Q: What does DFT-PBEsol give for rhombohedral La3Au3Bi2AsH3 in R3?
A: The orientationally averaged effective hole mass (harmonic average) is 0.188 m_e, the Hill-averaged shear modulus GH is 39.38 GPa, the Hill-averaged Young's modulus is 100.8 GPa, the C11 is 154.1 GPa and the C12 is 58.42 GPa.

Task: estimate the MS0 result for orthorhombic PbSnS2 in Amm2 (+0.5% biaxial strain in the (001) plane).
Answer: orientationally averaged effective hole mass (harmonic average) 0.204 m_e